Computed values

We ran LAK on r2SCAN geometries on a Zn atom (bonded to 4 O; to 3 O without the defect; 2.54 Å from the defect) at interstitial H (charge -1; as a hydroxyl; nearest metals Zn at 2.5 Å, Zn at 2.5 Å, In at 2.6 Å, Ga at 2.7 Å and Ga at 2.9 Å) in low-density a-InGaZnO4 model with ρ = 5.53 g·cm⁻³ (remark: such values missed their lab check; a learned potential made the glass; metals trap two of the electrons, and in HSE06 such forms are almost never as stable as charge +1) and found that its quadrupole coupling C_Q of ⁶⁷Zn is -32.1 MHz.